First-principles data

At the MACE-MPA-0 (machine-learned potential) level, ordered Sc$_{4.5}$Al$_{1.5}$N (P-3m1) shows a G$_{H}$ of 58.97 GPa, a Young's modulus (Voigt–Reuss–Hill average) of 142.0 GPa, a c$_{11}$ of 170.4 GPa, a c$_{12}$ of 40.56 GPa, a c$_{13}$ of 29.52 GPa and a c$_{33}$ of 179.0 GPa.

At the DFT-LDA level, Ba1 Pb2 Te3 (P-3m1) shows a formation enthalpy of -0.83 eV/atom.